Simulation summary

crystal & symmetry & system & method & remark & result \\
\hline
aluminum arsenide & - & interstitial Ni (Ni_i) & HSE06 & a lower state may be missing; this method missed its lab check on levels & photoluminescence linewidth at 300 K for recombination of a conduction-band electron with the defect in charge state +1 0.34 eV \\
TaC & Fm-3m & in tension along [100], other stresses relaxed & r²SCAN & past the first instability in r2SCAN & interatomic distance of the most elongated Ta-C neighbor pair at 7.5% strain in tension 2.398 Å; interatomic distance of the most elongated Ta-C neighbor pair at 10% strain in tension 2.454 Å; interatomic distance of the most elongated Ta-C neighbor pair at 12.5% strain in tension 2.510 Å; interatomic distance of the most elongated Ta-C neighbor pair at 15% strain in tension 2.565 Å; interatomic distance of the most elongated Ta-C neighbor pair at 17.5% strain in tension 2.621 Å; interatomic distance of the most elongated Ta-C neighbor pair at 20% strain in tension 2.677 Å \\
ZnEt2 adsorbed on bare TiN(111), ending in Ti & - & coverage 0.68 per nm², reacted: split into ZnC2H5 (on Ti), C2H2 (on Ti) and 3 × H (on Ti), 1 Zn-C and 3 C-H bonds opened & rev-vdW-DF2 & the same calculation in r2SCAN+rVV10 missed its lab check; other products may be lower & adsorption energy with surface reaction, referenced to the gas-phase molecule (exothermic negative) -6.27 eV \\
SiHN(C(CH3)(NCH3))(CH3)* → Me-amd* + SiH* on the Ni(111) surface & - & Me-amd: N,N'-dimethylacetamidinate & harmonic transition-state theory on r2SCAN+rVV10//rev-vdW-DF2 & the same calculation in rev-vdW-DF2 missed its lab check on barriers & log10 of the rate constant of the forward reaction in s⁻¹ at 200 °C 10.4; log10 of the rate constant of the forward reaction in s⁻¹ at 300 °C 10.9; log10 of the rate constant of the forward reaction in s⁻¹ at 400 °C 11.2; log10 of the reverse rate constant in s⁻¹ at 300 °C, per site at unit coverages 9.4 \\
N3≡Ga• dangling bond near the SiO2/GaN(1-100) interface & - & 0.7 angstroms inside the GaN from interface 2 & HISS & one site in one model; one charge is only metastable; the same calculation in HSE06 failed its lab check on Si and SiC & (0/-1) charge transition level above the VBM of GaN 4.35 eV \\
bare RuAl(110) & - & surface Al atom (bonded to 8 Ru and 6 Al; 2.1 Å below the surface's top heavy atom; one of 8 alike) & PBEsol ΔSCF on r2SCAN+rVV10 geometries & its lab check passed, but had no case like this; its calibration, in a metal, may not carry over & binding energy of the Al 2p3/2 photoemission line (zero at the Fermi level, calibrated using one measured line) 71.75 eV \\
gaseous Co(acac)2⁻ & - & triplet, anion of: bis(acetylacetonato)cobalt & ωB97M-V//ωB97X-D3(BJ) & a ground state's spin is unsure & E_elec(S = 2) − E_elec(S = 1) 0.12 eV \\
InGaZnO4 quenched into the amorphous state at 3 K ps⁻¹ & - & Zn atom (bonded to 4 O at 1.90 to 2.05 Å), non-defective cell, melt-quench realization 1 & LAK on r2SCAN geometries & such values missed their lab check; a learned potential made the glass & nuclear quadrupole coupling constant C_Q of ⁶⁷Zn 27.7 MHz \\
isolated In atom dissolved in bond-switching-generated amorphous SiO2 of standard density & - & +2 charge state, Fermi level at the middle of the gap, averaged over supercells using the most stable site in each & r²SCAN & not checked against measurements; the glass is a bond-switching model & E_sol (ref. bulk In) 3.71 eV; incorporation energy relative to an isolated In atom 1.31 eV \\
electron-impact ion-pair formation from gas-phase CF2=CH giving CF2C⁺ and H⁻ & - & parent molecule: 2,2-difluorovinyl radical & CCSD(T)//ωB97X-D3(BJ) & not checked against measurements & reaction threshold energy from thermochemistry at 0 K 14.40 eV \\
I–Si bond cleavage in adsorbed SiI on Mo(321), leaving I* and Si* & - & - & rev-vdW-DF2 & not checked against measurements & ΔEr (each adsorbed species calculated separately) -2.27 eV \\
monoclinic ZrO2(-111) with a bridging hydroxyl coverage of 4.5 OH/nm² & - & reaction O-H* + MoO2Cl2 → O-MoO2Cl* + HCl (first ligand exchange), cell cross-section 1.33 nm² parallel to the surface & transition-state theory on rev-vdW-DF2//r2SCAN+rVV10 & r2SCAN+rVV10 missed its lab check on barriers & lg(k/s⁻¹), adsorbed state → TS, at 100 °C 7.6; lg(k/s⁻¹), adsorbed state → TS, at 200 °C 8.6; lg(k/s⁻¹), adsorbed state → TS, at 300 °C 9.3; lg(k/s⁻¹), adsorbed state → TS, at 400 °C 9.8 \\